First-principles data

cubic LaMgCuIn (F$\bar{4}$3m, No. 216) / r²SCAN / ħω_p (intraband, unscreened) 4.75 eV / lowest bulk plasmon energy 11.70 eV / interband absorption onset energy 0.32 eV / negative of the ratio of the real to the imaginary part of the permittivity at 633 nm 0.28 / total solar absorptance of an opaque surface 42 % / VLT (10 nm film) 26 %
orthorhombic VSbS$_{3}$ (Pnma, No. 62) / r²SCAN+rVV10 / average electron effective mass 2.30 m0
monoclinic Cr$_{3}$FeP$_{4}$ (Pm, No. 6) / r²SCAN / magnetization 0.26 T / electron spin polarisation at ε$_{F}$ 46 %
Y5PtCu4 (P4/mmm) / r²SCAN / worst-axis ρ$_{0λ}$ 18.6 ×10⁻¹⁶ Ω m²
tetragonal CaMnFeP$_{2}$ (I$\bar{4}$m2, No. 119) / r²SCAN / electric field gradient V$_{zz}$ at Ca -0.67 ×10²¹ V/m² / asymmetry parameter of the electric field gradient at Ca 0.00 / magnitude of the Ca quadrupole coupling constant 0.663 MHz / highest pure quadrupole resonance frequency of calcium 0.142 MHz / electric field gradient V$_{zz}$ at Mn 3.21 ×10²¹ V/m² / asymmetry parameter of the electric field gradient at Mn 0.00
Zn-kapellasite (Cu$_{3}$Zn(OH)$_{6}$Cl$_{2}$) / r²SCAN+rVV10 / average electron effective mass 4.40 m0
trigonal Ca$_{3}$Co$_{2}$H$_{12}$ (P$\bar{3}$m1, No. 164) / HSE / computed smallest valence-to-conduction band separation at the same k-point 4.59 eV / computed band gap including spin-orbit coupling 4.24 eV
monoclinic Sr$_{6}$Pd$_{5}$O$_{15}$ (C2, No. 5) / r²SCAN with spin–orbit coupling / valence-band spin splitting 18 meV / VB spin-splitting coefficient α 0.07 eV Å / spin splitting Δ$_{CB}$ 12 meV